First-principles data

* Fr₂TlGaF₆ (No. 225): DFT-r2SCAN energy above the convex hull 0.0 meV atom⁻¹, ρ_calc 7.02 g/cm3, spin-orbit-corrected formation energy per atom -2.791 eV atom⁻¹
* K₃Ag(SO₄)₂ (No. 164): DFT-r2SCAN O 2p PDOS per atom integrated over occupied states 5.0, oxygen 2p band centre (filled states only, valence band top at zero) -3.05 eV